Simulation summary

adsorbed Mo atom on C-covered Mo(110) (C coverage 7.1 nm⁻²), 1.12 nm² cell
functional: rev-vdW-DF2
remark: the surface itself rearranges; the layer rearranges into a lower form than its reference; the layer has a lower arrangement that the search missed; the search may have missed a lower arrangement of the layer; may include a further rebuilding of the surface
d_min(Mo_ads-Mo_surf): 2.55 Å